Simulation summary

* Al3GaS2Se4 (P1): r2SCAN mean distance from Al to its 4 nearest neighbours 2.368 Å
* Sr6Al3GaAs8 (P1): HSE06 mean distance from Al to its 4 nearest neighbours 2.493 Å
* Ga4Al3In3P4Sb6 (Cm): r2SCAN mean distance from Al to its 4 nearest neighbours 2.563 Å, mean distance from In to its 4 nearest neighbours 2.705 Å
* Cd3AlGa2Bi3Te3 (Cm): r2SCAN mean distance from Al to its 4 nearest neighbours 2.744 Å, mean distance from Ga to its 4 nearest neighbours 2.742 Å
* Al2Ga2Se4TeS (P1): HSE06 mean distance from Al to its 4 nearest neighbours 2.422 Å